Computed values

compound  space group  method  remark  result  measured
NiMn  P4/mmm  MS2  -  spin magnetic moment μS on the manganese atom 3.38 μB; spin magnetic moment μS on the nickel atom 0.00 μB  NiMn (L1_0, P4/mmm): ordered moment = 3.8 μB (for Mn)
scacchite (MnCl2)  R-3m  PBE+D3  D3 may have made this false  spin magnetic moment μS on the manganese atom 4.32 μB  -
monoclinic perovskite MnBiO3  C2/c  r²SCAN+U  -  spin magnetic moment μS on the manganese atom 3.42 μB  MnBiO3 (monoclinic perovskite, C2): ordered moment = 3.2 μB (for Mn, 20 K, neutron powder diffraction)
Nb2Mn4O9  P-3c1  r²SCAN+U  -  spin magnetic moment μS on the manganese atom 4.20 μB  ordered moment = 5 μB (trigonal, for Mn, 4.2 K)